{"formula": "tetragonal SrCuO₂", "xc": "MS-B86bl", "average DOS within approximately ±0.2 eV of the Fermi level [states/eV per atom]": 0.177, "average electron speed at the Fermi level [10⁵ m/s]": 6.896}
{"formula": "CoAg", "sg": "R-3m", "case": "+1.6% biaxial strain in the (0001) plane, other dimensions held", "xc": "HSE06 hybrid DFT", "remark": "doubtful: the cells may be in different spin or electronic states, so their differences needn't come from the stated change", "net magnetic moment μ [μB per atom]": 0.97}
{"formula": "rhombohedral KPb₃", "sg": "R-3m", "xc": "WC", "volume [Å^3/atom]": 32.0}
{"formula": "HgSnBi2", "sg": "Fm-3m", "xc": "DFT (PBEsol)", "E_form [eV per atom]": 0.06}
{"formula": "rhombohedral Pb₅SnZnSe₇", "sg": "R3m", "case": "-1% uniaxial strain along [0001]", "xc": "DFT (PBEsol)", "energy difference ΔE with respect to the unstrained lattice [meV per atom]": 0.393, "axial stress under uniaxial loading (tensile positive) [GPa]": -0.451}
{"formula": "triclinic C₁₈H₁₂CuS₁₂", "sg": "P-1", "case": "+1.5% biaxial strain in the (010) plane", "xc": "r²SCAN+D3(BJ)", "largest S–ligand distance in the first coordination shell [Å]": 1.743, "lattice strain perpendicular to the (010) planes [%]": -0.877}
{"formula": "cubic BaSrAgP", "sg": "F-43m", "xc": "DFT (PBEsol)", "bulk modulus K [GPa]": 42}
{"formula": "tetragonal Co₅RuCu", "sg": "I4mm", "xc": "SevenNet-0 (machine-learned potential)", "E_form [eV per atom]": 0.11}
{"formula": "monoclinic Ba₂ZnO₂Cl₂", "sg": "C2/m", "xc": "r2SCAN meta-GGA", "remark": "doubtful", "directionally averaged hole effective mass (harmonic mean) [m_0]": 3.226}
{"formula": "cubic Ag₂ReCl₆", "sg": "Fm-3m", "xc": "PBEsol+SOC", "largest on-site spin moment [μB]": 2.112, "highest atom-resolved orbital moment mL in absolute value [μB]": 0.071}
{"formula": "TaCo2Al5", "sg": "I4/mmm", "case": "at 6 GPa", "xc": "r2SCAN meta-GGA", "average DOS within approximately ±0.2 eV of the Fermi level [states/eV per atom]": 0.148}
{"formula": "tetragonal Pt₆CuSb", "sg": "P4/mmm", "case": "P4/mmm order with 33% unlike pairs", "xc": "vdW-DF3-opt1", "calculated electronic band gap [eV]": 0.00}
{"formula": "orthorhombic CuCo₂Sn₂", "sg": "Pmma", "case": "+1.6% biaxial strain in the (100) plane, other dimensions held", "xc": "DFT (PBEsol)", "net magnetic moment μ [μB per atom]": 0.12}
{"formula": "hexagonal WS₂", "sg": "P-6m2", "case": "at 0.5 GPa", "xc": "HSE06+D3", "lattice constant a [Å]": 3.139, "c-axis length [Å]": 19.16, "volumetric mass density [g cm⁻³]": 7.557, "average nearest-neighbour interatomic distance [Å]": 2.390, "shortest bond length from W to its first coordination sphere [Å]": 2.390, "largest W–ligand distance in the first coordination shell [Å]": 2.390, "experiment": "WS2 (phase not stated) at ambient pressure: density 7.5 g/cm³ (hexagonal)"}
{"formula": "tetragonal Fe₇Pb", "sg": "I4/mmm", "xc": "MACE-MPA-0 (machine-learned potential)", "c44 [GPa]": 89.22, "Poisson's ratio νH in the Hill approximation": 0.331, "aggregate compressional wave velocity VP [km s⁻¹]": 4.952, "transverse sound velocity vt of the polycrystalline aggregate [km s⁻¹]": 2.489, "Debye characteristic temperature from elastic data [K]": 351.1}
{"formula": "Ca2Co3NiSi4", "sg": "C222", "xc": "BEEF-vdW", "average DOS within approximately ±0.2 eV of the Fermi level [states/eV per atom]": 0.543}
{"formula": "hexagonal Ba₂AuNiSb₂", "sg": "P-6m2", "xc": "r2SCAN meta-GGA", "average DOS within approximately ±0.2 eV of the Fermi level [states/eV per atom]": 0.637, "G_Hill [GPa]": 27.08, "Hill-averaged Young's modulus [GPa]": 69.45, "c11 [GPa]": 104.4, "c12 [GPa]": 52.31, "c13 [GPa]": 26.90}
{"formula": "tetragonal Ta₂Cr", "sg": "I4/mmm", "xc": "v2-sregTM", "average DOS within approximately ±0.2 eV of the Fermi level [states/eV per atom]": 1.161, "average electron speed at the Fermi level [10⁵ m/s]": 3.689}
{"formula": "SnGeO3", "sg": "R-3", "case": "+2% uniaxial strain along [11-20]", "xc": "r²SCAN+rVV10", "volume [Å^3/atom]": 14.7}
{"formula": "Mn4ZrFe5", "sg": "P4/mmm", "case": "at 6 GPa", "xc": "r2SCAN meta-GGA", "net magnetic moment μ [μB per atom]": 1.54}
{"formula": "orthorhombic In₃AlP₂Sb₂", "sg": "Amm2", "xc": "r2SCAN meta-GGA", "volume [Å^3/atom]": 28.7}
{"formula": "MnSiN2", "sg": "P63/mmc", "xc": "HSE06 hybrid DFT", "remark": "not the ground state", "net magnetic moment μ [μB per atom]": 0.75}
{"formula": "PtO", "sg": "F-43m", "xc": "SCAN", "average DOS within approximately ±0.2 eV of the Fermi level [states/eV per atom]": 1.466, "average electron speed at the Fermi level [10⁵ m/s]": 3.028}
{"formula": "FeBi6O12", "sg": "R-3", "xc": "HSE06 hybrid DFT", "net magnetic moment μ [μB per atom]": 0.21}